Computed values

PBE+D3(BJ) predicts that a Nb-on-Mo substitution (Nb_Mo) in TiMoS4 [P-6m2] (1 in every 4 substituted) has a lattice constant a of 3.248 Å, a lattice constant c of 11.74 Å, a mean distance from the doped site to its 6 nearest neighbours of 2.449 Å and a change in volume per atom of 0.718 %. r²SCAN gives a Pb-on-Bi substitution (Pb_Bi) in Laves phase CsBi2 [Fd-3m] (1 in every 16 substituted) a lattice constant a of 9.767 Å, a mean distance from the doped site to its 6 nearest neighbours of 3.451 Å and a change in volume per atom of 0.284 %. PBE gives a C-on-P substitution (C_P) in ordered LiZnP0.5As0.5 [R3m] (+1.2% (0001) biaxial strain ({111} of the parent cubic lattice), 1 out of 4 replaced) a lattice constant a of 4.196 Å, a lattice constant c of 19.73 Å, a mean distance from the doped site to its 8 nearest neighbours of 2.312 Å and a change in volume per atom of -2.328 %. r²SCAN gives ordered Sc0.5In0.5N [R-3m] a lattice constant a of 3.258 Å, a lattice constant c of 15.66 Å, a density of 6.499 g/cm³, a mean distance to the nearest neighbour of 2.273 Å and a shortest distance between two atoms of 2.256 Å.